First-principles data

Crystal, Space group, System, Method, Result, observed
GaAl3B2As6, Cm, -, GGA-PBE, unit cell dimension a 12.80 Å; lattice constant b 3.821 Å; unit-cell parameter c 10.97 Å, -
stishovite (SiO2), "P42/mnm, no. 136", "(001) surface, 5.4-Å-thick slab", GGA-PBE, IP 8.01 eV, SiO2 (amorphous): ionisation energy 9.4 eV